Computed values

2H-aluminium nitride, (Be_Al–Ti_Al) defect complex, charge -1, spin 1/2, about Cs symmetry, nucleus: N with 3 Al at 1.87 Å and 1 Ti at 2.14 Å, 2.14 Å from the atom with the most spin by DD-PBE0 on HSE06 geometries → isotropic ¹⁴N hyperfine coupling a -3.06 MHz, axial ¹⁴N hyperfine coupling b (A∥ = a + 2b) 1.07 MHz, quadrupole coupling eQVzz/h of ¹⁴N 0.27 MHz, net spin on the atom (in its Voronoi cell) 0.027 electrons